| compound | case | functional | remark | free energy of reaction ΔG_r (T = 25 °C) [kJ mol⁻¹] |
|---|---|---|---|---|
| aqueous reaction H15FSi10 (SMILES F[Si]12[SiH2][SiH]3[SiH2][SiH]([SiH2][SiH]([SiH2]3)[SiH2]1)[SiH2]2) + NH2OH → H18FNOSi10 (SMILES NO[Si]1(F)[SiH2][SiH]2[SiH2][SiH]([SiH3])[SiH2][SiH]([SiH2]2)[SiH2]1) | undissociated molecules at 1 mol/L in pure water, no explicit solvent | ωB97M-V/C-PCM//B3LYP-D4 | checked against only a few measurements | -53.5 |
| reaction of H2O with Si(SiH3)3(NHSiH3) in water to give SiH3(NH2) and Si(OH)(SiH3)3 | undissociated molecules at 1 mol/L in pure water, no explicit solvent | r2SCAN-D4/SMD//B3LYP-D4 | checked against only a few measurements | -29.3 |
| the aqueous reaction H3PO4 + AlCl2(AsH2)(H2O) → P(O)(OH)2(OAlCl2(H2O)) + AsH3 | undissociated molecules at 1 mol/L in pure water, no explicit solvent | PBE0-D3(BJ)/SMD//B3LYP-D4 | checked against only a few measurements | -101.7 |
| the aqueous reaction SiH2F(SiH3) + S(O)2(OH)(OOH) → SiH2F(OSiH3) + H2SO4 | undissociated molecules at 1 mol/L in pure water, no explicit solvent | ωB97M-V/C-PCM//B3LYP-D4 | checked against only a few measurements | -559.5 |
| [Si(OH)3(SiH2BH3)]⁻ + H2O → [SiH3(BH3)]⁻ + Si(OH)4 (in water) | undissociated molecules at 1 mol/L in pure water, no explicit solvent | LC-ωPBE-D3(BJ)/SMD//B3LYP-D4 | checked against only a few measurements | -113.5 |
| reaction SiF2(NH2)(N(SiH3)2) + H2O2 → SiF2(NH2)(OOH) + SiH3(NHSiH3) in aqueous solution | undissociated molecules at 1 mol/L in pure water, no explicit solvent | LC-ωPBE-D3(BJ)/SMD//B3LYP-D4 | checked against only a few measurements | -2.5 |
| reaction of S(O)2(OH)(OOH) with SiH3(GeH3) in water to give H2SO4 and SiH3(OGeH3) | undissociated molecules at 1 mol/L in pure water, no explicit solvent | DLPNO-CCSD(T)/CBS//B3LYP-D4 plus ωB97M-V/SMD solvation | checked against only a few measurements | -453.9 |
| the aqueous reaction HCl + Ge(OH)(GeH3)2(OGeH3) → GeH3(OH) + GeCl(OH)(GeH3)2 | undissociated molecules at 1 mol/L in pure water, no explicit solvent | r2SCAN-D4/SMD//B3LYP-D4 | checked against only a few measurements | -53.0 |